Simulation summary

hexagonal NbCrN₂ (P6̄m2); DFT-PBEsol; total magnetic moment per atom: 0.1 Bohr magnetons per atom
tetragonal FeNi₂Ge (P4/mmm), +1% biaxial strain parallel to (001); LDA (VWN) (remark: not the ground state); total magnetic moment per atom: 0.6 Bohr magnetons per atom
rock-salt HoBi; DFT-r2SCAN (remark: not the ground state); total magnetic moment per atom: 2.0 Bohr magnetons per atom
hexagonal K₆Na₃MnSb₄ (P6₃/mmc); DFT-PBE; total magnetic moment per atom: 0.0 Bohr magnetons per atom